[PET-OMat-S (machine-learned potential)] Ti4TaIr3 [I4/mmm]: lowest zone-centre optic mode frequency (negative when imaginary) = 108.2 1/cm
[HSE06] cubic rubidium sodium calcium fluoride (Rb2NaCaF6) [Fm-3m], pressurized to 6 GPa: lowest zone-centre optic mode frequency (negative when imaginary) = -47.19 1/cm
[rev-vdW-DF2] monoclinic Bi2S2Te [C2/m]: lowest zone-centre optic mode frequency (negative when imaginary) = 46.46 1/cm
[PET-OMat-S (machine-learned potential)] CrGa [Cmcm] (remark: doubtful: it relaxed to a cell whose proportions differ from the given one's by over 8%): lowest zone-centre optic mode frequency (negative when imaginary) = 60.61 1/cm
[PBEsol] monoclinic Cu2Ga2STe3 [C2], strained +1.8% in shear between [100] and [010]: lowest zone-centre optic mode frequency (negative when imaginary) = 59.55 1/cm
[PBEsol] tetragonal lanthanum titanium magnesium carbide (LaTi2MgC) [P4/mmm]: lowest zone-centre optic mode frequency (negative when imaginary) = 67.61 1/cm
[SevenNet-0 (machine-learned potential)] trigonal PdAg2 intermetallic [P-3m1], cell parameters taken from PdZn2: lowest zone-centre optic mode frequency (negative when imaginary) = 102.9 1/cm
[SevenNet-l3i5 (machine-learned potential)] monoclinic Ga2Ge2O7 [C2/m]: lowest zone-centre optic mode frequency (negative when imaginary) = -64.52 1/cm
[PBEsol] orthorhombic FeMg2 intermetallic [Cmcm]: lowest zone-centre optic mode frequency (negative when imaginary) = 28.00 1/cm
[PET-OMat-S (machine-learned potential)] XA-type Fe2CoSi: lowest zone-centre optic mode frequency (negative when imaginary) = 256.4 1/cm
[r2SCAN] tetragonal copper cadmium gallium telluride (CuCd2GaTe4) [I-42m]: lowest zone-centre optic mode frequency (negative when imaginary) = 44.99 1/cm
[rVV10] monoclinic YLu2F3Br6 [C2/m], uniaxial [001] strain of -1%: lowest zone-centre optic mode frequency (negative when imaginary) = 40.82 1/cm